DFT results

hybrid DFT (HSE06) run on β-AlLi₅O₄ finished: theoretical band-gap energy = 6.79 eV
DFT (r2SCAN) run on IrScGe (space group Pnma, no. 62) finished: electrical resistivity at 300 K = 98.0 μΩ·cm
DFT (r2SCAN) run on KAsTeO6 (space group P312) finished: r2SCAN-BTE κl ∥ a at 300 K = 11.27 W m⁻¹ K⁻¹, lattice thermal cond. κ_latt ∥ b (T = 300 K, r2SCAN, Boltzmann eq.) = 11.27 W m⁻¹ K⁻¹, κL,c(300 K) from DFT (r2SCAN) + phonon BTE = 1.53 W m⁻¹ K⁻¹, phonon mean free path at 50% cumulative lattice thermal conductivity at 300 K (BTE, r2SCAN) = 27.1 nm, directionally averaged lattice thermal conductivity κl at 300 K for a monoisotopic composition (Peierls–Boltzmann equation, r2SCAN) = 8.12 W m⁻¹ K⁻¹, four-phonon contribution to the total scattering rate of heat-carrying phonons at 300 K (BTE, r2SCAN) = 11.3 %
HSEsol run on Cd₂MgO₃ (space group P3̄m1, no. 164) finished: ΔHf = -1.64 eV/atom
hybrid DFT (HSE06) run on In2S3 (space group R-3c) finished: theoretical minimum vertical gap between the valence and conduction bands = 1.72 eV [experimental value: In2S3 (β, tetragonal, spinel type, I41/amd): smallest direct gap = 2.03 eV]
hybrid DFT (HSE06) run on Cu₂SrO₂ (space group I4₁/amd, no. 141) finished: electronic dielectric constant = 4.71, min. optical phonon freq. (Γ point) = 68 cm^-1, ω_max(Γ) with LO–TO splitting = 651 cm^-1
hybrid DFT (HSE06) run on Ba2Ag2Se3 (space group C2/m) finished: theoretical minimum vertical gap between the valence and conduction bands = 1.86 eV
DFT (r2SCAN) run on VAg₃O₄ (space group C2/c, no. 15), temperature: 900, carriers: electrons, doping: 19 finished: longitudinal elastic constant supplied to AMSET = 89 GPa
r²SCAN+rVV10 run on HgCa₃O₄(001) surface (space group Pmmn, no. 59) finished: γ_surf = 0.69 J/m^2
Boltzmann equation in PET-OMAD, on a structure that the potential relaxed and DFT didn't run on Bi₈Te₃ (space group R3̄m, no. 166), temperature: 300 (remark: without scattering by electrons; metallic, and in good metals electrons carry most of the heat; the lattice part leaves out scattering by electrons, so may be too high) finished: lattice thermal conductivity along the b axis at 300 K from the Boltzmann transport equation with a machine-learning potential = 1.40 W m⁻¹ K⁻¹, c-axis phonon thermal conductivity κph at T = 300 K (Boltzmann transport equation, MLFF) = 1.27 W m⁻¹ K⁻¹
DFT (r2SCAN) run on Mo₂Ti₂C₃ (space group R3̄m, no. 166), spin-orbit: if heavy finished: line resistivity at 8 nm linewidth and 300 K (square cross-section, r2SCAN with any spin-orbit coupling correction) = 35.8 μΩ·cm
r²SCAN+rVV10 run on Ac3Al2Sn2 (space group Immm) finished: G = 38 GPa, tensile modulus = 92 GPa